r²SCAN predicts that the (210) surface plane of BaTcO₃ (Pm-3m) has a surface energy of 1.55 J/m2. r²SCAN gives Au₂Zr₅N₄ (P6₃/mmc) a theoretical density of 9.60 g/cm^3, a cohesion energy of 6.44 eV per atom and a DOS at the Fermi level of 0.386 per eV per atom. r²SCAN predicts that LaIr₄Hg (P6₃mc) (spin-unpolarized) has a theoretical density of 16.92 g/cm^3, a cohesion energy of 5.78 eV per atom and a DOS at the Fermi level of 0.576 per eV per atom. r²SCAN predicts that the (001) surface plane of Nb₇Pd₄Pt₁₂Au₄ (C2/m) has a workfunction of 4.59 eV.